DFT results

We ran PBEsol on Ca3Ga2O6 (I4/mmm, no. 139) (under 6 GPa pressure) and found that its mean atomic volume is 12 Å³ per atom.
When Pd3In2Ge (P6/mmm, no. 191) is calculated with MACE-MPA-0 (machine-learned potential), the formation energy from the elements is -0.4 eV/atom.
When RhO2 (R-3m, no. 166) is calculated with vdW-DF2, the electronic density of states near the Fermi level (within about 0.4 eV) is 0.912 states/eV per atom.
When LuMo5 (P4/mmm, no. 123) (uniaxially strained by +0.5% along [100]) is calculated with HSE06 (remark: without LO-TO splitting), the highest Γ-point phonon frequency is 278 cm^-1.